Calculations on low-temperature phase manganese bismuthide with r2SCAN meta-GGA yield an E(lowest collinear) − E(noncollinear) of 0.0 meV per magnetic atom, a frozen-geometry noncollinear (NCL) energy gain of 0.0 meV per magnetic atom, a stabilisation energy of non-coplanar magnetic order with respect to the lowest-energy planar or collinear order of 0.0 meV per magnetic atom, an energy gain ΔE of the lowest spin order identified, collinear or noncollinear, vs. the candidate's own order of 0.0 meV per magnetic atom, a net magnetization per magnetic atom after relaxation of the spin directions of 3.95 μB and a net magnetization after relaxing the spin orientations of 0.95 T.
Calculations on CdI2-type vanadous chloride in P-3m1 with r2SCAN+U+rVV10 yield an E(lowest collinear) − E(noncollinear) of 0.0 meV per magnetic atom, a frozen-geometry noncollinear (NCL) energy gain of 4.4 meV per magnetic atom, a stabilisation energy of non-coplanar magnetic order with respect to the lowest-energy planar or collinear order of 0.0 meV per magnetic atom, an energy gain ΔE of the lowest spin order identified, collinear or noncollinear, vs. the candidate's own order of 0.0 meV per magnetic atom, a net magnetization per magnetic atom after relaxation of the spin directions of 0.00 μB and a net magnetization after relaxing the spin orientations of 0.00 T.
Calculations on Na₄Mn₃Si₂O₉ in P-62m with r2SCAN+U yield an E(lowest collinear) − E(noncollinear) of 9.0 meV per magnetic atom, a frozen-geometry noncollinear (NCL) energy gain of 11.8 meV per magnetic atom, a stabilisation energy of non-coplanar magnetic order with respect to the lowest-energy planar or collinear order of 0.0 meV per magnetic atom, an energy gain ΔE of the lowest spin order identified, collinear or noncollinear, vs. the candidate's own order of 9.0 meV per magnetic atom, an angle between the nearest non-collinear spins of 120 ° and a net magnetization per magnetic atom after relaxation of the spin directions of 0.00 μB.
With r2SCAN meta-GGA, we obtain for YMnSi in P4/nmm an E(lowest collinear) − E(noncollinear) of 0.0 meV per magnetic atom, a frozen-geometry noncollinear (NCL) energy gain of 0.0 meV per magnetic atom, a stabilisation energy of non-coplanar magnetic order with respect to the lowest-energy planar or collinear order of 0.0 meV per magnetic atom, an energy gain ΔE of the lowest spin order identified, collinear or noncollinear, vs. the candidate's own order of 0.0 meV per magnetic atom, a net magnetization per magnetic atom after relaxation of the spin directions of 0.00 μB and a net magnetization after relaxing the spin orientations of 0.00 T.